Crystal, Space group, Case, Functional, Remark, Result
half-Heusler TiPtGe, #216, -, PBEsol+DMFT, -, largest lasting moment of a d shell in the paramagnet 0.055 μB; largest instantaneous moment of a d shell 1.573 μB
B20 rhodium monogermanide, -, -, PBEsol+DMFT, -, largest lasting moment of a d shell in the paramagnet 0.017 μB; largest instantaneous moment of a d shell 1.177 μB; mass enhancement of the quasiparticles 1.092
tetragonal VTl2F4, #139, "biaxially strained by +2.4% in the (001) plane, cell otherwise fixed", PBEsol+DMFT, -, largest lasting moment of a d shell in the paramagnet 2.958 μB; largest instantaneous moment of a d shell 2.998 μB
orthorhombic Y2MnRu3Si4, #21, -, PBEsol+DMFT, -, largest lasting moment of a d shell in the paramagnet 2.540 μB; largest instantaneous moment of a d shell 2.953 μB
tetragonal Ca2RhN2, #139, -, PBEsol+DMFT, -, largest lasting moment of a d shell in the paramagnet 0.279 μB; largest instantaneous moment of a d shell 1.280 μB; mass enhancement of the quasiparticles 1.209
YHfRuAg, P4mm, -, PBEsol+DMFT, -, largest lasting moment of a d shell in the paramagnet 0.062 μB; largest instantaneous moment of a d shell 1.464 μB; mass enhancement of the quasiparticles 1.030
cubic HfIrCo4, #216, -, PBEsol+DMFT, -, largest lasting moment of a d shell in the paramagnet 0.700 μB; largest instantaneous moment of a d shell 1.573 μB; mass enhancement of the quasiparticles 1.949
tetragonal MgMnNi4Au2N2, #139, -1% (100) biaxial strain, PBEsol+DMFT, not the ground state, largest lasting moment of a d shell in the paramagnet 3.415 μB; largest instantaneous moment of a d shell 3.597 μB
orthorhombic HfCoNiGa, #44, -, PBEsol+DMFT, -, largest lasting moment of a d shell in the paramagnet 0.470 μB; largest instantaneous moment of a d shell 1.455 μB; mass enhancement of the quasiparticles 1.621
orthorhombic VIrO4, #65, -, PBEsol+DMFT, -, largest lasting moment of a d shell in the paramagnet 1.697 μB; largest instantaneous moment of a d shell 2.177 μB; mass enhancement of the quasiparticles 1.436
orthorhombic Ni5Sb, #65, -, PBEsol+DMFT, -, largest lasting moment of a d shell in the paramagnet 0.174 μB; largest instantaneous moment of a d shell 1.007 μB; mass enhancement of the quasiparticles 1.737
monoclinic molybdenum diphosphide (MoP2), #12, -3% (001) biaxial strain, PBEsol+DMFT, -, largest lasting moment of a d shell in the paramagnet 0.051 μB; largest instantaneous moment of a d shell 1.704 μB; mass enhancement of the quasiparticles 1.059
PtNi3S6, R3, -, PBEsol+DMFT, -, largest lasting moment of a d shell in the paramagnet 0.212 μB; largest instantaneous moment of a d shell 1.069 μB; mass enhancement of the quasiparticles 1.271
Ti2WMoS2Se6, Pmm2, +2% biaxial strain in the (010) plane, PBEsol+DMFT, -, largest lasting moment of a d shell in the paramagnet 0.273 μB; largest instantaneous moment of a d shell 1.778 μB; mass enhancement of the quasiparticles 1.100
trigonal CaCo2As2, #164, -, PBEsol+DMFT, -, largest lasting moment of a d shell in the paramagnet 0.247 μB; largest instantaneous moment of a d shell 1.447 μB; mass enhancement of the quasiparticles 1.445
trigonal Ru3AlNi2, #156, -, PBEsol+DMFT, -, largest lasting moment of a d shell in the paramagnet 0.179 μB; largest instantaneous moment of a d shell 1.579 μB; mass enhancement of the quasiparticles 1.432
ZrWFe2, P4/mmm, -, PBEsol+DMFT, -, largest lasting moment of a d shell in the paramagnet 0.964 μB; largest instantaneous moment of a d shell 1.936 μB; mass enhancement of the quasiparticles 2.304
orthorhombic Zr2TiN, #71, -, PBEsol+DMFT, -, largest lasting moment of a d shell in the paramagnet 0.149 μB; largest instantaneous moment of a d shell 1.552 μB; mass enhancement of the quasiparticles 1.087
Sc5Co4Fe, P4/mmm, -, PBEsol+DMFT, -, largest lasting moment of a d shell in the paramagnet 1.742 μB; largest instantaneous moment of a d shell 2.261 μB; mass enhancement of the quasiparticles 2.727
tetragonal BaNi2Pb2O7, #139, -, PBEsol+DMFT, not the ground state, largest lasting moment of a d shell in the paramagnet 1.887 μB; largest instantaneous moment of a d shell 1.918 μB
hexagonal Ta2Nb3VN6, #187, -, PBEsol+DMFT, -, largest lasting moment of a d shell in the paramagnet 0.249 μB; largest instantaneous moment of a d shell 1.746 μB; mass enhancement of the quasiparticles 1.138
hexagonal YTi3B8, #191, -, PBEsol+DMFT, -, largest lasting moment of a d shell in the paramagnet 0.040 μB; largest instantaneous moment of a d shell 1.541 μB; mass enhancement of the quasiparticles 1.084
orthorhombic Fe2Zn2OS3, #21, -, PBEsol+DMFT, -, largest lasting moment of a d shell in the paramagnet 2.231 μB; largest instantaneous moment of a d shell 2.611 μB
tetragonal ordered Hf0.5Ti0.5Li, #99, -, PBEsol+DMFT, -, largest lasting moment of a d shell in the paramagnet 0.126 μB; largest instantaneous moment of a d shell 1.668 μB; mass enhancement of the quasiparticles 1.076
cubic MoFeCoPb, #216, keeping the CrFeCoPb lattice, PBEsol+DMFT, -, largest lasting moment of a d shell in the paramagnet 1.536 μB; largest instantaneous moment of a d shell 2.124 μB
tetragonal Fe2CrCSn, #123, -, PBEsol+DMFT, -, largest lasting moment of a d shell in the paramagnet 1.222 μB; largest instantaneous moment of a d shell 2.279 μB; mass enhancement of the quasiparticles 3.135
tetragonal CaCoMnGe2, #119, +1.5% (001) biaxial strain, PBEsol+DMFT, -, largest lasting moment of a d shell in the paramagnet 2.257 μB; largest instantaneous moment of a d shell 2.798 μB
monoclinic Fe2Co3Ni, #12, -, PBEsol+DMFT, -, largest lasting moment of a d shell in the paramagnet 1.768 μB; largest instantaneous moment of a d shell 2.361 μB
tetragonal LaMn2AlGaC, #99, -, PBEsol+DMFT, -, largest lasting moment of a d shell in the paramagnet 1.672 μB; largest instantaneous moment of a d shell 2.525 μB; mass enhancement of the quasiparticles 3.670
rhombohedral Ca2Co3Zn, #166, -, PBEsol+DMFT, -, largest lasting moment of a d shell in the paramagnet 0.807 μB; largest instantaneous moment of a d shell 1.526 μB; mass enhancement of the quasiparticles 2.745
tetragonal HfNi2Cu, #123, -, PBEsol+DMFT, -, largest lasting moment of a d shell in the paramagnet 0.037 μB; largest instantaneous moment of a d shell 1.016 μB; mass enhancement of the quasiparticles 1.166
TaNb2N3, P4/mmm, -, PBEsol+DMFT, -, largest lasting moment of a d shell in the paramagnet 0.108 μB; largest instantaneous moment of a d shell 1.615 μB; mass enhancement of the quasiparticles 1.078